First-principles data

Compound  Case  Method  Remark  Result
H-covered Si(001)-2×1 with rebonded SB steps  reaction SiHCl(g) + H* → SiH2Cl* (insertion in a surface bond) at a surface Si atom that is rebonded to a step, 4.73 nm² simulation cell  RPBE//r2SCAN+rVV10  not checked against measurements  adsorption energy before reaction (negative if bound) -0.48 eV; reaction energy (from the separated reactants to the product, at the best site found) -1.84 eV
H-covered Si(001)-2×1  reaction Si2Cl6(g) + H* → SiCl3* + SiHCl3(g) (exchange with a surface group; the two bonds swap partners) at a surface Ge atom next to Si, 2.36 nm² cell  RPBE//r2SCAN+rVV10  not checked against measurements  adsorption energy before reaction (negative if bound) 0.59 eV; reaction energy (from the separated reactants to the separated products) -0.14 eV; reaction energy (from the separated reactants to the adsorbed products, before desorption) 0.10 eV; desorption energy of the gaseous product -0.24 eV
SiO₂(101) surface (α-cristobalite) bearing 4.9 OH/nm² as single silanols  reaction O-SiMe2(NMe2)* + H2O2 → O-SiMe2(OOH)* + HNMe2 (co-reactant's ligand exchange; following O-H* + SiMe2(NMe2)2 → O-SiMe2(NMe2)* + HNMe2; the grafted Si is bonded to one O of the surface), 1.63 nm² simulation cell  r2SCAN+rVV10  not checked against measurements  adsorption energy before reaction (negative if bound) -0.77 eV; reaction energy (from the separated reactants to the separated products) -0.36 eV; reaction energy (from the separated reactants to the separated products, at the best site found) -0.43 eV; reaction energy (from the separated reactants to the adsorbed products, before desorption) -1.38 eV; desorption energy of the gaseous product 1.02 eV
Si₂N₂O (amorphous, surface groups per nm²: 1.7 NH₂, 3.4 OH, 3.4 NH)  etch step (*NH)2(*O)Si(OH) + HF(g) → (*NH)(*O)SiF(OH) + *NH2 (HF breaking the Si-N back bond, with a neighbouring group of the surface as the proton's relay), Si site with initial bond lengths Si-O 1.62, 1.66 Å and Si-N 1.70, 1.73 Å, breaking the 1.70 Å bond, 1.18 nm² cell  RPBE//r2SCAN+rVV10  not checked against measurements; one patch of a glass that a learned potential made; one site of one small amorphous model; the surface is metastable, as it has a lower form  adsorption energy before reaction (negative if bound) -0.42 eV; reaction energy (from the separated reactants to the product, at the best site found) -0.60 eV
amorphous Si₃N₄ surface bearing 4.3 fluorine atoms and 4.3 NH groups per square nanometer  etch step (*N)SiF3 + H(g) → *NH + SiF3(g) (H• breaking the last Si-N back bond, from the N side; once the site has reacted with 2 HF), at a site with one Si that starts bonded to F at 1.57, F at 1.58, F at 1.58 and N at 1.67 Å, whose 1.67 Å bond breaks, 1.16 nm² cell  HSE06-D3(BJ)//r2SCAN+rVV10  not checked against measurements; one patch of a glass that a learned potential made; one site of one small amorphous model; the surface is metastable, as it has a lower form  adsorption energy before reaction (negative if bound) -0.05 eV
adsorbate-free Nb(110)  reaction MoCl5 → MoCl4* + Cl* (dissociative adsorption), 1.23 nm² simulation cell  rev-vdW-DF2//r2SCAN+rVV10  not checked against measurements  adsorption energy before reaction (negative if bound) -7.99 eV; reaction energy (from the separated reactants to the product, at the best site found) -9.06 eV
bare amorphous HfO2  ligand transfer O* + TiF4 → O-TiF3* + F*, which hands F to a top Hf atom (originally bonded to 5 O), 1.19 nm² cell  rev-vdW-DF2//r2SCAN+rVV10  not checked against measurements; a ligand has nearly transferred in the adsorbed state; one patch of a glass that a learned potential made  adsorption energy before reaction (negative if bound) -2.72 eV
bare r-SnO₂(110) (r = rutile)  ligand transfer O* + Hacac → O-H* + acac*, which hands acac to a top Sn atom (originally bonded to 5 O), in-plane supercell area: 1.29 nm2  ωB97M-V//r2SCAN+rVV10  not checked against measurements; sensitive to the slab's thickness  adsorption energy before reaction (negative if bound) -2.36 eV; reaction energy (from the separated reactants to the product) -3.46 eV
H-terminated Ge(100)-(2×1) (one H per dimer atom)  etch step (*Ge)2(*GeH)GeH + HF(g) → (*Ge)(*GeH)GeHF + *GeH (HF breaking the Ge-Ge back bond), lateral cell size: 1.28 nm²  HSE06-D3(BJ)//r2SCAN+rVV10 with a ωB97M-V cluster correction  not checked against measurements  adsorption energy before reaction (negative if bound) -0.20 eV; reaction energy (from the separated reactants to the product) 0.40 eV
otherwise H-terminated diamond (111) surface  reaction H(g) + Cl* → HCl(g) (abstraction by a radical) at a surface C atom, adjacent C-H group, surface supercell of 0.88 nm²  r2SCAN+rVV10  not checked against measurements  adsorption energy before reaction (negative if bound) -0.05 eV; reaction energy (from the separated reactants to the separated products) -0.87 eV; reaction energy (from the separated reactants to the adsorbed products, before desorption) -1.06 eV; desorption energy of the gaseous product 0.19 eV
bare α-Al2O3(0001)  etch step CF4(g) → CF2 (on 1 O) + 2 F (each on 1 Al) (CF4 breaking its C-F bond), 1.37 nm² cell  rev-vdW-DF2//r2SCAN+rVV10  not checked against measurements  adsorption energy before reaction (negative if bound) -0.31 eV; reaction energy (from the separated reactants to the product) -2.43 eV
hydroxylated wz-ZnO(0001) with 5.6 bridging OH per nm²  reaction O-H* + SiH(NMe2)3 → O-SiH(NMe2)2* + HNMe2 (first ligand exchange), 1.08 nm² simulation cell  rev-vdW-DF2//r2SCAN+rVV10  not checked against measurements; the polar slab has an unscreened field  adsorption energy before reaction (negative if bound) -0.95 eV; reaction energy (from the separated reactants to the separated products) -0.07 eV; reaction energy (from the separated reactants to the separated products, at the best site found) -1.17 eV; reaction energy (from the separated reactants to the adsorbed products, before desorption) -0.64 eV; desorption energy of the gaseous product 0.57 eV